First-principles data

the reaction Ir(CH2CHCH2)3* → Ir(CH2CHCH2)2* + CH2CHCH2* on Ir(100); optB88-vdW//rev-vdW-DF2 (remark: this method puts whole depositions too far uphill); reaction energy relative to isolated adsorbed species, without coadsorbate interactions: -4.06 eV
the reaction CCCHCO* → CHCC* + CO* on Rh(100); optB88-vdW//rev-vdW-DF2 (remark: not checked against measurements); reaction energy relative to isolated adsorbed species, without coadsorbate interactions: -0.35 eV